First-principles data

Task: estimate the rVV10 result for ZrSnPtS6 (zirconium tin platinum sulfide) (#8).
Answer: bulk modulus 39 GPa

Task: estimate the DFT (PBEsol) result for Sc4Ga2Ge3O15 (#9).
Answer: bulk modulus 151 GPa

Q: What does PET-OMat-S+D3(BJ) (machine-learned potential) give for YBiV2O8 (I-4m2)?
A: The bulk modulus is 127 GPa.

Q: What does SevenNet-l3i5 (machine-learned potential) give for Ti5PdSb2 (titanium palladium antimonide) (#140)?
A: The bulk modulus is 115 GPa.

Task: estimate the SevenNet-0+D3(BJ) (machine-learned potential) result for Y2BiCu3O6 (yttrium bismuth copper oxide) (#12).
Answer: bulk modulus 115 GPa

Q: What does SevenNet-0 (machine-learned potential) give for La2Ni3PtSi2Ge2 (#24)?
A: The bulk modulus is 119 GPa.

Task: estimate the PET-OMat-S (machine-learned potential) result for Hf4Cu11Ni (Cm).
Answer: bulk modulus 138 GPa

Q: What does SevenNet-l3i5+D3(BJ) (machine-learned potential) give for Cd4OSe2S (#7)?
A: The bulk modulus is 61 GPa.